First-principles data

Task: estimate the r²SCAN+rVV10 result for TMSCl adsorbed on the clean Ta(110) surface (associative (non-dissociative) adsorption at 0.81 nm⁻²) (remark: this method missed its lab check; at best metastable, as a reacted form is lower in r2SCAN+rVV10).
Answer: adsorption energy (negative if bound) -0.91 eV

Q: What does transition-state theory on rev-vdW-DF2//r²SCAN+rVV10 give for HfCl4 adsorbed on a full inhibitor layer of hexanethiol (bound by HexSH → C6H13S* + ½ H2; 6.1 per nm²), less one molecule per cell, on pristine Cu(111) (cell footprint 1.48 nm², gas pressure set to 10 Pa) (remark: not checked against measurements; with estimated vibrations)?
A: The log₁₀ of the equilibrium fractional surface coverage of the undissociated molecule at 250 °C, reactions excluded is -9.3.

Task: estimate the ωB97M(2)//PBE0-D3(BJ) result for the gas-phase reaction SiCl3N(C(CH3)(NCH(CH3)2))(CH(CH3)2) → SiCl3N(C(CH3)(NCHCH3))(CH(CH3)2) + CH3 (remark: not checked against measurements).
Answer: heat of reaction, ΔH, at 298 K 331.8 kJ mol⁻¹

Task: estimate the scalar-relativistic MP2 result for an isolated F⁰–Si⁰ atom pair (lowest electronic state found, head-on collision, vs. center-of-mass energy) (remark: not checked against measurements).
Answer: minimum internuclear distance at a collision energy of 1000 eV 0.3296 Å and minimum internuclear distance at a collision energy of 3000 eV 0.1987 Å

Task: estimate the DD-r²SCAN result for a nearest-neighbor N(Si)–V(Si) pair in diamond cubic elemental silicon (total spin moment of 1 μB in the 0 charge state and 0 μB in the -1 charge state) (remark: the spin is unsure; a lower electronic state was found; such values missed their lab check).
Answer: Franck–Condon shift dFC in charge state 0, from the geometry of charge state -1 0.28 eV, S (q = 0, from the q = -1 geometry) 17, 1D effective phonon energy ħΩ, charge 0, 0/-1 CCD 16 meV, Franck–Condon shift dFC in charge state -1, from the geometry of charge state 0 0.27 eV, S (q = -1, from the q = 0 geometry) 17 and 1D effective phonon energy ħΩ, charge -1, 0/-1 CCD 15 meV

Task: estimate the CCSD(T)//ωB97X-D3(BJ) result for the gas-phase dissociative ionization e⁻ + GaMeEt → GaEt⁺ + CH3 + 2 e⁻ (remark: not checked against measurements).
Answer: thermochemical reaction threshold ΔE(0 K) 8.89 eV

Task: estimate the r²SCAN+rVV10 result for Pca2₁ HfO2 with Sc on 3.12% and Ta on 3.12% of the cation sites (no applied stress, Hf30ScTaO64 quasirandom supercell (one configuration), homogeneous reversal via polar-spacer layer interchange).
Answer: average anion displacement during polarization switching, measured against the cations 0.571 Å and anion effective charge Z_eff averaged over its displacement -1.95 e

Q: What does ωB97M-V//r²SCAN+rVV10 give for the reaction AlBr3* → Al vacancy + AlBr3(g) at a top Al atom (originally bonded to 5 F) on α-AlF3(01-12) at its fivefold-coordinated site (1.92 nm² slab cell) (remark: not checked against measurements; a state may be metastable)?
A: The E_des of the etch product is 2.78 eV.

Task: estimate the DFT (r2SCAN) result for interstitial Ru in amorphous SiBCN containing 8% H (+4 charge state, Fermi level at the middle of the gap, averaged over supercells using the most stable site in each) (remark: not checked against measurements; the glass is a bond-switching model; the guest binds to a flaw of the glass in some cells; the glass settled further in some cells; charge or spin leaves the guest in some cells).
Answer: solution energy relative to bulk Ru 6.29 eV and solution energy relative to a free ruthenium atom 0.02 eV

Task: estimate the LAK + defect scattering theory result for off-center Si on Y's site in YSi [Cmcm] (remark: not checked against measurements).
Answer: direction-averaged residual resistivity per atomic percent in the dilute limit 48.8 μΩ cm per at.%

Q: What does DFT (PBEsol) give for the asymmetric 48.2° grain boundary (5 -7 1)/(-1 -1 1) (Σ15) in fcc Rh (remark: not checked against measurements; a lower structure may exist)?
A: The grain boundary energy per unit area is 1.59 J/m².

Task: estimate the optB88-vdW//r²SCAN+rVV10 result for the reaction SiMe3(NMe2) → C5H14NSi* + H* (by C-H scission; SiMe3(NMe2) = (dimethylamino)trimethylsilane) on pristine Mo(110) (in-plane cell area 1.12 nm²) (remark: r2SCAN+rVV10 missed its lab check on barriers).
Answer: activation energy Ea referenced to the adsorbed state 0.48 eV and ΔE‡ relative to the separated reactants -0.67 eV

Q: What does DFT (r2SCAN) give for F_O in amorphous In-Ga-Zn-O (In:Ga:Zn = 4:1:1) (nearest neighbors of the original O atom: Ga (2.00 Å), Zn (2.07 Å), In (2.27 Å), In (2.30 Å)) (remark: a learned potential made the glass; not checked against measurements; one site in one model)?
A: The reaction energy for filling the oxygen vacancy with ½F2 (charge state +2 → +1, Fermi level at the CBM, negative if favorable) is -3.73 eV.

Q: What does CCSD(T)//ωB97X-D3(BJ) give for the electron-attachment-induced fragmentation of vapor-phase CuClBr into CuCl⁻ and neutral Br (remark: not checked against measurements)?
A: The thermochemical reaction threshold ΔE(0 K) is 0.67 eV.

Q: What does transition-state theory on r²SCAN+rVV10 give for the reaction O-H* + HfCl4 → O-HfCl3* + HCl at a full inhibitor layer of acetylacetone (enol) (bound by Hacac + OH* → C5H7O2* + H2O; 3.6 per nm²) on amorphous Al2O3 surface with an OH density of 7.2 nm⁻² (cell footprint 1.11 nm², gas pressure set to 10 Pa) (remark: not checked against measurements; one patch of a glass that a learned potential made; the slab has a lower form; with estimated vibrations)?
A: The base-10 logarithm of the Arrhenius A factor for reaction from the adsorbed precursor state in s⁻¹ at 250 °C is 13.1 and the log10 of the rate constant from the adsorbed state in s⁻¹ at 250 °C is -8.8.

Task: estimate the RPA@PBEsol//r²SCAN+rVV10 result for H2O on the clean wurtzite ZnO(10-10) surface (associative (non-dissociative) adsorption at 0.75 nm⁻²).
Answer: adsorption energy (negative if bound) -1.09 eV

Q: What does PBEsol on r²SCAN+rVV10 geometries give for Mg in place of Ga paired with O in place of N at the 180° domain wall on (21-30) in wurtzite GaN (an IDB* with a kink every 2½ cells, whose step moves those kinks, charge 0, defect at (0.333, 0.667, 0) and (-0.333, 0.333, 0) of the non-polar parent's cell, one defect per 87 Å² of wall) (remark: not checked against measurements)?
A: The Eb to the domain wall (positive if attractive) is 0.239 eV and the unsigned energy difference of the defect between the two domains is 0.000 eV.

Q: What does r²SCAN+rVV10 give for TDMAHf on a bare titanium (0001) surface (associative (non-dissociative) adsorption at 0.84 nm⁻²) (remark: may include a change of the slab's magnetic state; the slab's magnetism is unchecked; the slab's magnetism is probably much exaggerated; at best metastable, as a reacted form is lower in r2SCAN+rVV10)?
A: The minimum Hf-Ti distance between adsorbate Hf and surface Ti is 2.88 Å, the minimum H-Ti distance between adsorbate H and surface Ti is 2.17 Å, the minimum N-Ti distance between adsorbate N and surface Ti is 2.13 Å, the largest Δd(Hf-N) on adsorption is 0.210 Å, the largest Δd(C-H) on adsorption is 0.036 Å and the largest Δd(C-N) on adsorption is 0.032 Å.

Q: What does PBEsol + defect scattering theory give for off-center substitutional F at the Al site in niobium trialuminide (Al3Nb) [I4/mmm] (D0_22-ordered, aluminum site at Wyckoff 2b) (remark: not checked against measurements; only the initial slope, as a whole at.% may add far less)?
A: The direction-averaged residual resistivity per atomic percent in the dilute limit is 225 μΩ cm per at.%.

Q: What does optB88-vdW//rev-vdW-DF2 give for the reaction Ti(CH3CH(CH3)O)3(NH2)* + H* → Ti(CH3CH(CH3)O)2(NH2)* + CH3CH(CH3)OH* on N/Ti-terminated TiN(100) (remark: the same calculation in rev-vdW-DF2 missed its lab check; the saddle is only one stage's, and another may be higher; DFT didn't follow the whole path)?
A: The Ea relative to separately adsorbed reactants is 1.98 eV.

Task: estimate the PBE0-D3(BJ)//ωB97X-D3(BJ) result for the reactant complex of the gas-phase abstraction Ru(C2H5)Cp(CO)2 + NH2 → Ru(CH3CH)Cp(CO)2 + NH3 (in the doublet electronic state) (remark: not checked against measurements).
Answer: ΔH(298 K) relative to separated reactants -10.9 kJ mol⁻¹

Task: estimate the ωB97M-V//ωB97X-D3(BJ) result for the appearance of H⁺ from gaseous AlH3(PH3) under electron impact (co-products: AlH2(PH3) + 2 e⁻) (remark: not checked against measurements).
Answer: thermochemical reaction threshold ΔE(0 K) 17.12 eV

Q: What does a collision-limit estimate on ωB97M(2)//PBE0-D3(BJ) give for the gas-phase reaction AlCl3(NHMe2) → AlCl3 + HNMe2 (remark: not checked against measurements)?
A: The upper bound on log10(k∞/s⁻¹) at 200 °C is -1.6, the upper bound on log10(k∞/s⁻¹) at 300 °C is 1.9 and the upper bound on log10(k∞/s⁻¹) at 400 °C is 4.3.

Q: What does HSE06-D3(BJ)//r²SCAN+rVV10 give for the reaction Si* + Hacnac(g) → Si(acnac)* + H* (on O) (acnac = 4-iminopent-2-en-2-olate) at a top Si atom (originally bonded to 4 O) on a-SiO2 with 1.4 free OH/nm² (1.45 nm² slab cell) (remark: not checked against measurements; a state may be metastable; one patch of a glass that a learned potential made; the site is in a strained three-membered ring; the surface is metastable, as it has a lower form)?
A: The ΔE_rxn for the ligand-uptake step is -2.06 eV.

Task: estimate the CCSD(T)//ωB97X-D3(BJ) result for the dipolar dissociation (DD) channel e⁻ + MgBr(OH) → Br⁻ + [Mg(OH)]⁺ + e⁻ (gas phase) (remark: not checked against measurements).
Answer: thermochemical reaction threshold ΔE(0 K) 8.30 eV

Task: estimate the HSE06+rVV10 on r²SCAN+rVV10 geometries result for one Cs atom on free-standing pristine monolayer 1T-PtSe2 (remark: not checked against measurements; may not be converged).
Answer: barrier to cross the sheet from its landing position 6.39 eV

Task: estimate the r²SCAN+rVV10 result for one W atom on free-standing monolayer h-BN with a four-atom hole (one N and its three neighbours) (where it lands) (remark: this method missed its lab check).
Answer: atom-to-midplane distance of the sheet 0.03 Å

Task: estimate the r²SCAN+rVV10 result for the removal of one surface atom as HfCl4(g) on initially bare amorphous HfO2, after replacing 5.0 O per nm² by 2 Cl each (1.20 nm² cell) (remark: not checked against measurements; a rebuilt layer, which a real surface needn't reach; an upper bound; one patch of a glass that a learned potential made).
Answer: energy required for removal at the least strongly held site found, any ligands being taken from the surface 1.90 eV

Task: estimate the B3LYP-D4/C-PCM result for the first transition state in the aqueous cleavage of the Si-C bond of Si(OH)3-CH2SiH3 (a cluster model of SiC or SiCO) by F⁻ with NH4⁺ (3 further explicit waters, etchant at 1 mol/L, its parts already together, associative path; at this point: Si-F forms).
Answer: silicon–carbon separation along the bond to the leaving group 1.856 Å, imaginary-mode frequency νi (magnitude) 159 cm⁻¹, r(Si–F, forming) 2.308 Å and ∠(forming bond, bond to LG) 85 deg

Q: What does ωB97X-D3(BJ) give for the reactant complex of the gas-phase reaction Hf(CH3O)3Cp + SiH3NHSiH3 → Hf(N(SiH3)2)(CH3O)2Cp + CH3OH (singlet; second reactant: a molecular model of an imide bridge; surface modeled: silicon nitride)?
A: The ΔS(298 K, 1 bar) relative to separated reactants is -237.0 J/(mol K) and the total Hirshfeld charge of the reactant 1 fragment is -0.02 e.

Task: estimate the DFT (PBEsol) result for wurtzite-type Zn0.67Mg0.33O containing Al at 8.33% of cation sites and charge-balancing cation vacancies at 4.17% of cation sites (single-domain, fully relaxed Zn26Mg16Al4O48 supercell, one special quasi-random structure) (remark: not checked against measurements).
Answer: stiffness matrix element C11 188 GPa, stiffness matrix element C12 106 GPa, stiffness matrix element C13 94 GPa, stiffness matrix element C33 148 GPa and stiffness matrix element C44 39 GPa

Task: estimate the ωB97X-D3(BJ) result for the prereaction complex for gas-phase formation of Ir(NH2NH)F5 and HF from IrF6 and N2H4 by protonolysis (spin quartet).
Answer: hydrogen–fluorine distance for the bond that the reaction forms 1.58 Å and MBO of the H–F bond that forms in the reaction 0.13